{"compound": "InGaZnO4 (R3m) with Sb on 6.25% of the Ga sites (7.7×10²⁰ cm⁻³)", "system": "crystal with Ga and Zn in separate layers, periodic array of neutral dopants, at the undoped r2SCAN lattice, no spin-orbit coupling", "method": "r²SCAN", "remark": "not checked against measurements; the conduction band edge is ill-defined", "shift on doping of the lowest level into which the conduction band edge splits [eV]": -0.542, "spectral weight of the lowest level into which the conduction band edge splits [%]": 65, "shift on doping of the second-lowest level into which the conduction band edge splits [eV]": 0.696, "spectral weight of the second-lowest level into which the conduction band edge splits [%]": 34}
{"compound": "a free-standing (100) film of 6 cation layers cut from polar orthorhombic (Pca21) Hf0.5Zr0.5O2", "system": "polar axis c, Hf and Zr in alternate planes, 1×2 cell, bare, doped with 1 Sr for Hf and 1 O vacancy per 51 Å² cell, dopants in the second cation layer at the face with the lower vacuum level before doping", "method": "one-shot HSE06 on r2SCAN+rVV10 orbitals and geometries", "remark": "not checked against measurements; includes a lasting rearrangement of the host", "solution energy (taking up rock-salt SrO and giving off monoclinic HfO2) [eV per Sr]": 0.476}
{"compound": "gaseous InMe2(iBu)", "system": "name: isobutyldimethylindium", "method": "ωB97X-D3(BJ)", "zero-point energy [eV]": 5.241}
{"compound": "β-phase ZrF4(-111)", "system": "ligand transfer F* + BCl3 → Cl* + BFCl2, which hands Cl to a top Zr atom (originally bonded to 6 F), cell area 1.80 nm²", "method": "rev-vdW-DF2//r2SCAN+rVV10", "remark": "not checked against measurements", "adsorption energy before reaction (negative if bound) [eV]": -0.39, "reaction energy (from the separated reactants to the separated products) [eV]": -0.26, "reaction energy (from the separated reactants to the adsorbed products, before desorption) [eV]": -0.59, "desorption energy of the gaseous product [eV]": 0.33}
{"compound": "scission of surface-bound Ru(PF3)2 into surface-bound Ru(PF3) and PF3 on Ru(0001)", "method": "rev-vdW-DF2", "remark": "an earlier saddle may be higher", "Ru-P distance in the transition state (breaking bond) [Å]": 3.33, "magnitude of the transition state's imaginary frequency (rigid slab) [cm-1]": 32, "net Bader charge on the adsorbate in the transition state [e]": -0.13, "zero-point correction to the forward barrier [eV]": -0.01}
{"compound": "gaseous As(NMe2)", "system": "name: (dimethylamido)arsenic", "method": "binary-encounter-Bethe (BEB) theory on Hartree-Fock orbitals with an ωB97M-V threshold", "remark": "not checked against measurements; a ground state's spin is unsure", "total electron-impact ionization cross section at 50 eV [Å²]": 11.3, "total electron-impact ionization cross section at 70 eV [Å²]": 11.7, "total electron-impact ionization cross section at 100 eV [Å²]": 11.2, "total electron-impact ionization cross section at 200 eV [Å²]": 8.65, "total electron-impact ionization cross section at 500 eV [Å²]": 4.97, "total electron-impact ionization cross section at 1000 eV [Å²]": 2.99}
{"compound": "the gas-phase reaction Zr(NMe2)4(OH2) → Zr(NMe2)4 + H2O", "method": "r2SCAN-D4//PBE0-D3(BJ)", "remark": "not checked against measurements", "bond dissociation enthalpy at 298 K [kJ/mol]": 30.7}
{"compound": "wurtzite AlN doped with 41.7% Sc on the cation sites", "system": "film orientation (0001), -3% biaxial strain, Al28Sc20N48 simulation cell, one quasi-random structure", "method": "r²SCAN", "remark": "the same calculation in r2SCAN+rVV10 missed its lab check", "optical permittivity perpendicular to c": 5.10, "optical permittivity along c": 5.29}